DFT results

Zr2Pd2Ag2InAl (P-4m2)
functional: DFT (PBEsol)
elastic tensor component C33: 152.0 GPa
elastic tensor component C44: 63.76 GPa
Poisson's ratio (Voigt–Reuss–Hill average): 0.398
longitudinal wave velocity of the polycrystalline aggregate: 4.534 km s⁻¹
transverse sound velocity vt of the polycrystalline aggregate: 1.868 km s⁻¹
θD^el: 242.6 K

BaCuGe2 (R-3m)
functional: DFT (PBEsol)
elastic tensor component C33: 94.00 GPa
elastic tensor component C44: 47.06 GPa
Drude plasma energy ħω_p averaged over directions: 4.218 eV
Drude plasma frequency for light polarized in the basal plane: 4.542 eV
Drude plasma frequency for light polarized along c: 3.482 eV
(ρλ)_avg over directions: 20.07 10⁻¹⁶ Ω m²

PdAlO2 (R-3m)
functional: DFT (PBEsol)
elastic tensor component C33: 651.5 GPa
elastic tensor component C44: 53.40 GPa
Poisson's ratio (Voigt–Reuss–Hill average): 0.290
longitudinal wave velocity of the polycrystalline aggregate: 7.115 km s⁻¹
transverse sound velocity vt of the polycrystalline aggregate: 3.869 km s⁻¹
θD^el: 590.5 K

Sc2TiAlO (P4/mmm)
functional: HSE06 hybrid DFT
elastic tensor component C33: 264.3 GPa
elastic tensor component C44: 77.88 GPa
Poisson's ratio (Voigt–Reuss–Hill average): 0.249
longitudinal wave velocity of the polycrystalline aggregate: 7.612 km s⁻¹
transverse sound velocity vt of the polycrystalline aggregate: 4.401 km s⁻¹
θD^el: 581.5 K

YTiPt (P4/nmm)
functional: DFT (PBEsol)
elastic tensor component C33: 171.1 GPa
elastic tensor component C44: 31.39 GPa
Drude plasma energy ħω_p averaged over directions: 3.477 eV
Drude plasma frequency for light polarized in the basal plane: 3.681 eV
Drude plasma frequency for light polarized along c: 3.029 eV
(ρλ)_avg over directions: 12.55 10⁻¹⁶ Ω m²

SrCd2Bi2 (P-3m1)
functional: DFT (PBEsol)
elastic tensor component C33: 54.73 GPa
elastic tensor component C44: 6.74 GPa
Poisson's ratio (Voigt–Reuss–Hill average): 0.349
longitudinal wave velocity of the polycrystalline aggregate: 2.646 km s⁻¹
transverse sound velocity vt of the polycrystalline aggregate: 1.273 km s⁻¹
θD^el: 134.8 K

Nb4Ir (I4/m)
functional: HISS
elastic tensor component C33: 333.2 GPa
elastic tensor component C44: 62.66 GPa
Poisson's ratio (Voigt–Reuss–Hill average): 0.347
longitudinal wave velocity of the polycrystalline aggregate: 5.526 km s⁻¹
transverse sound velocity vt of the polycrystalline aggregate: 2.677 km s⁻¹
θD^el: 349.2 K

VPd3Cu2 (P4/mmm)
functional: DFT (PBEsol)
elastic tensor component C33: 234.3 GPa
elastic tensor component C44: 113.3 GPa
Drude plasma energy ħω_p averaged over directions: 5.172 eV
Drude plasma frequency for light polarized in the basal plane: 5.532 eV
Drude plasma frequency for light polarized along c: 4.363 eV
(ρλ)_avg over directions: 8.128 10⁻¹⁶ Ω m²

Zr2Pt3Al (R-3m)
functional: DFT (PBEsol)
elastic tensor component C33: 355.6 GPa
elastic tensor component C44: 40.82 GPa
Drude plasma energy ħω_p averaged over directions: 3.278 eV
Drude plasma frequency for light polarized in the basal plane: 3.211 eV
Drude plasma frequency for light polarized along c: 3.407 eV
(ρλ)_avg over directions: 12.72 10⁻¹⁶ Ω m²

W4Rh (I4/m)
functional: DFT (PBEsol)
elastic tensor component C33: 401.1 GPa
elastic tensor component C44: 124.1 GPa
Poisson's ratio (Voigt–Reuss–Hill average): 0.351
longitudinal wave velocity of the polycrystalline aggregate: 4.956 km s⁻¹
transverse sound velocity vt of the polycrystalline aggregate: 2.376 km s⁻¹
θD^el: 319.7 K

MgGa2Ge (P4/mmm)
functional: DFT (PBEsol)
elastic tensor component C33: 72.38 GPa
elastic tensor component C44: 12.47 GPa
Drude plasma energy ħω_p averaged over directions: 10.28 eV
Drude plasma frequency for light polarized in the basal plane: 9.965 eV
Drude plasma frequency for light polarized along c: 10.87 eV
(ρλ)_avg over directions: 6.453 10⁻¹⁶ Ω m²

CaRu2Zn2B (P4/mmm)
functional: HSE06 hybrid DFT
elastic tensor component C33: 169.0 GPa
elastic tensor component C44: 28.60 GPa
Poisson's ratio (Voigt–Reuss–Hill average): 0.301
longitudinal wave velocity of the polycrystalline aggregate: 5.269 km s⁻¹
transverse sound velocity vt of the polycrystalline aggregate: 2.809 km s⁻¹
θD^el: 371.8 K